First-principles data

Crystal, Symmetry, System, Theory, Remark, Result, experiment
triclinic CH2As4, P1, -, rev-vdW-DF2, -, hole mass (harmonic mean over directions) 0.664 m_e; shear modulus (Hill average) 8.31 GPa; Young's modulus (Hill average) 20.82 GPa; Poisson's ratio (Hill average) 0.252, -
cubic SnHg3S4, P-43m, +2% biaxial strain in the (001) plane, HSE06 hybrid DFT, doubtful, hole mass (harmonic mean over directions) 1.054 m_e, -
zircon-type scandium phosphate, -, -, r2SCAN meta-GGA, -, hole mass (harmonic mean over directions) 2.435 m_e, -
SnH3BrClF, Pnma, -, vdW-DF-cx, -, hole mass (harmonic mean over directions) 3.344 m_e, -
monoclinic C10H8N2S2, P21/c, at 3 GPa, rVV10, doubtful, hole mass (harmonic mean over directions) 1.292 m_e, -
orthorhombic C10H4F2O2Se, Pnma, -, r2SCAN+D3(BJ), -, hole mass (harmonic mean over directions) 8.131 m_e; shear modulus (Hill average) 4.80 GPa; Young's modulus (Hill average) 12.71 GPa; Poisson's ratio (Hill average) 0.323, -
trigonal GaSiO3, P-31m, +2.25% shear strain between [1-100] and [0001], DFT (PBEsol), -, hole mass (harmonic mean over directions) 0.575 m_e; energy relative to the unstrained cell 0.757 meV/atom; shear stress 0.939 GPa, -
NaCuCdS2, P3m1, at 6 GPa, DFT (PBEsol), doubtful, hole mass (harmonic mean over directions) 0.289 m_e, -
monoclinic Mg2HfZrN4, P2/m, -, TASK, -, hole mass (harmonic mean over directions) 0.498 m_e, -
KMgBiI6, P312, +1.5% biaxial strain in the (0001) plane, DFT (PBEsol), doubtful, hole mass (harmonic mean over directions) 2.178 m_e, -
C13H9BrN2O2Te, P21/c, -, DFT-LDA, doubtful, hole mass (harmonic mean over directions) 5.894 m_e, -
monoclinic C14H4S12, P21, -, r2SCAN+D4, -, hole mass (harmonic mean over directions) 1.208 m_e, -
cubic CaLa2O4, Fd-3m, -, DFT (PBEsol), -, hole mass (harmonic mean over directions) 2.356 m_e; shear modulus (Hill average) 36.16 GPa; Young's modulus (Hill average) 96.42 GPa; elastic constant C11 137.5 GPa; elastic constant C12 75.94 GPa, -
rhombohedral In4Al3P6Sb, R3m, -, DFT (PBEsol), -, hole mass (harmonic mean over directions) 0.243 m_e, -
trigonal BeCdHgSe3, P3m1, -, GLLB-SC, -, hole mass (harmonic mean over directions) 0.230 m_e, -
orthorhombic InGa4P2As3, Imm2, -, DFT (PBEsol), -, hole mass (harmonic mean over directions) 0.102 m_e, -
rhombohedral Ba2SbTaO6, R-3, at 6 GPa, r2SCAN meta-GGA, doubtful, hole mass (harmonic mean over directions) 0.323 m_e, -
monoclinic C6H14O5, C2, at 6 GPa, r2SCAN+D3(BJ), doubtful, hole mass (harmonic mean over directions) 1.798 m_e, -
rock-salt aluminum nitride, -, -1.5% uniaxial strain along [001], r2SCAN meta-GGA, -, "hole mass (harmonic mean over directions) 0.594 m_e; energy relative to the unstrained cell 2.398 meV/atom; uniaxial stress, positive in tension -6.181 GPa", -
beta-krypton difluoride, -, at 2 GPa, rev-vdW-DF2, -, hole mass (harmonic mean over directions) 1.827 m_e, -
orthorhombic lutetium oxide, Cmcm, -, MVS, -, hole mass (harmonic mean over directions) 1.141 m_e, -
tetragonal calcium stannate, P4/mbm, on the lattice of CaZrO3, DFT-LDA, -, hole mass (harmonic mean over directions) 0.990 m_e, -
spinel In2CdS4, -, -, DFT-LDA, -, hole mass (harmonic mean over directions) 0.919 m_e, hole mass 0.3 m_e
triclinic C4H8N2O2Se, P-1, +0.5% biaxial strain in the (010) plane, r2SCAN+D3(BJ), doubtful, hole mass (harmonic mean over directions) 3.705 m_e, -